First-principles data

1. W₃TaS₂Se₄Te₂ (P3m1), P3m1 configuration, 0% heteroatomic pairs: rev-vdW-DF2 V/N 21.3 Å³/atom
2. Fe₂Pt₇ (P-62m): EAM (force field) V/N 14.0 Å³/atom